First-principles data

crystal & system & functional & remark & result \\
\hline
amorphous SiO2 surface with Si-CH3 species at an areal density of 4.1 nm⁻² & O atom (in O4Ru; bonded to Ru, and to Si of the surface) of reacted RuO4 (turned into CH3O4Ru (with CH3 from the slab, on Si)), areal coverage of 0.69 per square nanometer & PBEsol ΔSCF on r2SCAN+rVV10 geometries & its lab check passed, but had no case like this; one small patch, and a learned potential made the glass; other products may be lower & core-level O 1s binding energy (from the vacuum level of the adsorbate-free surface, calibrated to one measured line) 537.07 eV; core-level O 1s binding-energy shift (relative to the substrate's own line) -0.24 eV \\
amorphous Ga2O3 & O atom (bonded to 3 Ga; 2.71 Å from the defect) at an O vacancy holding one H (charge -1; as H on metal; the missing O was bonded to 3 Ga; nearest metals Ga at 1.7 Å, Ga at 1.8 Å, Ga at 2.5 Å, Ga at 3.0 Å and Ga at 3.7 Å) & r2SCAN & not checked against measurements; a learned potential made the glass; metals trap two of the electrons, and in HSE06 such forms are almost never as stable as charge +1; without the cell's charged background, about 0.2 eV higher per unit of positive charge; with the core hole its sign may differ & initial-state O 1s binding-energy shift (relative to its element's mean in the defect-free film) -0.19 eV; initial-state O 1s binding-energy shift (relative to the same atom without the defect) -0.22 eV \\
bare W(110) & reaction Mo(CO)6 → Mo(CO)6* (between the inhibitors) at a full inhibitor layer of butyl(dimethylamino)dimethylsilane (bound by SiMe2(nBu)(NMe2) → SiC8H20N* + ½ H2; 2.0 per nm²), 1.48 nm² cell & r2SCAN+rVV10 & not checked against measurements; the inhibitors move aside, over an unknown barrier; the top may be a constrained point on the way into the layer & transition-state energy (relative to the separated reactants) 1.06 eV; activation barrier (from the adsorbed state) 1.63 eV \\
fluorinated monoclinic ZrO2(-111), with 18.0 F per nm² & ligand transfer F* + BCl3 → Cl* + BFCl2, which hands Cl to a top Zr atom (originally bonded to 5 F and 3 O), 1.33 nm² cell & HSE06-D3(BJ)//r2SCAN+rVV10 & not checked against measurements; the starting site has a lower form; the surface is metastable, as it has a lower form & adsorption energy before reaction (negative if bound) -0.52 eV; reaction energy (from the separated reactants to the separated products) -0.26 eV; reaction energy (from the separated reactants to the adsorbed products, before desorption) -0.07 eV \\
the reaction HCl* + O* → OH* + Cl* on Co/Si-terminated CoSi(100) & - & optB88-vdW//rev-vdW-DF2 & not checked against measurements & reaction energy (each species adsorbed separately) -1.07 eV \\
gaseous GaF2(NH2) & name: amidodifluorogallium & ωB97M-V//ωB97X-D3(BJ) & - & Ga 4s share of the extra electron's orbital in the relaxed anion 37 %; Ga 4p share of the extra electron's orbital in the relaxed anion 23 %; N 2p share of the extra electron's orbital in the relaxed anion 16 %; F 2p share of the extra electron's orbital in the relaxed anion 11 %; share of the extra electron's orbital in the relaxed anion that lies outside the free atoms' occupied shells 11 %; root-mean-square radius of the extra electron's orbital in the relaxed anion 2.0 Å \\
amorphous InGaZnO_x (In/Ga/Zn molar ratio 1/2/1) & O atom (neighbours Ga at 1.83 Å (which has 4 O), Ga at 1.90 Å (4 O), Zn at 2.08 Å (4 O); 2.48 Å from the defect) at an O vacancy (charge +2; the missing O was bonded to 1 In, 2 Ga and 1 Zn; nearest metals Ga at 2.4 Å, Zn at 2.5 Å, In at 2.5 Å, Ga at 2.8 Å and Ga at 3.6 Å), broadening width 1 eV, energies corrected to reproduce the experimental peak in ZnO & r2SCAN with half a core hole & such values missed their lab check; a learned potential made the glass & onset of the O K-edge absorption (where the cross-section reaches 0.25 Mb) 532.57 eV; centroid of the O K-edge absorption (over 528 to 548 eV) 538.72 eV; peak energy of the O K-edge absorption (1st of 2 peaks) 536.3 eV; peak energy of the O K-edge absorption (2nd of 2 peaks) 544.5 eV \\
surface reaction cyclo[C(CC)CHCHC(CH2)CHCH](ads) → cyclo[C(CC)CHCHC(CH)CHCH](ads) + H(ads) on Ru(0001) & - & rev-vdW-DF2 & not checked against measurements & reaction energy (each species adsorbed separately) 0.00 eV \\